formula	case	theory	remark	(0/-1) charge transition level above the a-Al2O3 VBM [eV]	(0/-1) charge transition level below the CBM of amorphous Al2O3 [eV]	(0/-1) charge transition level above the a-SiO2 VBM [eV]	(0/-1) charge transition level below the CBM of amorphous SiO2 [eV]
Si-on-Al substitutional defect near the amorphous Al2O3/amorphous SiO2 heterointerface	0.1 Å deep in the a-Al2O3 layer measured from interface 2, bonded to 4 O	HSE06 hybrid DFT	one site in one model; a metastable level; includes a wider rearrangement of the stack; not converged with the cell's size; this method missed its lab check	3.31	2.13	3.79	3.68